| compound | space group | system | functional | remark | result |
|---|---|---|---|---|---|
| tetragonal Nb₄W | I4/m, #87 | - | DFT (r2SCAN) | without LO-TO splitting | top optical phonon 221 cm-1 |
| montroydite (HgO) | Pnma, #62 | biaxially strained by -1% in the (001) plane | r2SCAN+D3(BJ) | - | lowest optical phonon at the zone centre (negative if imaginary) 35.66 cm⁻¹ |
| Ca4N2ClI | P-6m2 | at 4 GPa | hybrid DFT (HSE06) | - | lattice constant a 3.658 Å; lattice constant c 13.59 Å; density 3.698 g/cm³; mean distance to the nearest neighbour 2.583 Å; shortest distance from Ca to its first shell of neighbours 2.425 Å; longest distance from Ca to its first shell of neighbours 2.427 Å |
| IrNi2InB | P4/mmm | - | PET-OMat-S (machine-learned potential) | - | shear modulus (Hill average) 58.59 GPa; Young's modulus (Hill average) 159.2 GPa; elastic constant C11 298.9 GPa; elastic constant C12 130.5 GPa; elastic constant C13 104.7 GPa; elastic constant C33 420.2 GPa |